According to r2SCAN+rVV10, one nitrogen atom on suspended monolayer 1H-WS2 with a single top-side sulfur vacancy (at the transition state for passing through) (remark: a lower path may be missing) has a largest harmonic wavenumber from the guest-only partial Hessian (sheet frozen) of 812 1/cm, a harmonic wavenumber ν̃ of the 2nd highest guest mode (rigid membrane) of 401 1/cm and a fixed-sheet ν̃_harm of the 3rd highest guest mode of 101 1/cm.

At the r2SCAN+rVV10 level, one S atom on free-standing monolayer 1H-WS2 with two S vacancies, one in each face and as close as they can be (where it lands) shows a largest harmonic wavenumber from the guest-only partial Hessian (sheet frozen) of 382 1/cm, a harmonic wavenumber ν̃ of the 2nd highest guest mode (rigid membrane) of 341 1/cm and a fixed-sheet ν̃_harm of the 3rd highest guest mode of 330 1/cm.

According to r2SCAN+rVV10, one B atom on a free-standing h-BN sheet one atomic layer thick with a hole made by removing one six-membered ring, its 6 edge atoms each bearing a single H (where it lands) has a largest harmonic wavenumber from the guest-only partial Hessian (sheet frozen) of 644 1/cm, a harmonic wavenumber ν̃ of the 2nd highest guest mode (rigid membrane) of 452 1/cm and a fixed-sheet ν̃_harm of the 3rd highest guest mode of 230 1/cm.

According to r2SCAN+rVV10, one C atom on freestanding graphene bearing a divacancy whose 4 pore-rim carbon atoms have been exchanged for N (where it lands) has a largest harmonic wavenumber from the guest-only partial Hessian (sheet frozen) of 925 1/cm, a harmonic wavenumber ν̃ of the 2nd highest guest mode (rigid membrane) of 806 1/cm and a fixed-sheet ν̃_harm of the 3rd highest guest mode of 374 1/cm.

According to r2SCAN+rVV10, one H atom on free-standing monolayer h-BN with a Stone-Wales defect (the relaxed defect's two sides differ, and one is called the upper, where it lands from above) (remark: the atom heals the defect) has a largest harmonic wavenumber from the guest-only partial Hessian (sheet frozen) of 1636 1/cm, a harmonic wavenumber ν̃ of the 2nd highest guest mode (rigid membrane) of 1288 1/cm and a fixed-sheet ν̃_harm of the 3rd highest guest mode of 1018 1/cm.

At the r2SCAN+rVV10 level, one Br atom on free-standing graphene with a six-carbon vacancy (one hexagon) functionalized with 6 H atoms, one per rim carbon (where it lands) (remark: within the noise) shows a largest harmonic wavenumber from the guest-only partial Hessian (sheet frozen) of 78 1/cm, a harmonic wavenumber ν̃ of the 2nd highest guest mode (rigid membrane) of 66 1/cm and a fixed-sheet ν̃_harm of the 3rd highest guest mode of 60 1/cm.

At the r2SCAN+rVV10 level, an isolated fluorine atom on freestanding graphene with a one-ring, six-atom nanopore whose 6 rim carbons are replaced by nitrogen (at the transition state for passing through) (remark: within the noise) shows a harmonic wavenumber ν̃ of the 2nd highest guest mode (rigid membrane) of 56 1/cm and a harmonic wave number of the guest with the sheet clamped, 3rd highest mode, imaginary as negative of -78 1/cm.

At the r2SCAN+rVV10 level, one Ne atom on free-standing graphene with a four-atom hole (one C and its three neighbours) (at the transition state for passing through) shows a largest harmonic wavenumber from the guest-only partial Hessian (sheet frozen) of 412 1/cm, a harmonic wavenumber ν̃ of the 2nd highest guest mode (rigid membrane) of 398 1/cm and an imaginary frequency along the reaction coordinate with the sheet fixed of 171 1/cm.

At the r2SCAN+rVV10 level, one N atom on freestanding graphene bearing a divacancy whose 4 pore-rim carbon atoms have been exchanged for O (at the transition state for passing through) (remark: bonds of the sheet break open) shows a largest harmonic wavenumber from the guest-only partial Hessian (sheet frozen) of 1133 1/cm, a harmonic wavenumber ν̃ of the 2nd highest guest mode (rigid membrane) of 338 1/cm and a harmonic wave number of the guest with the sheet clamped, 3rd highest mode, imaginary as negative of -169 1/cm.